First-principles data

- orthorhombic V12PtGe3 (Pmmm): r²SCAN E_f -0.41 eV per atom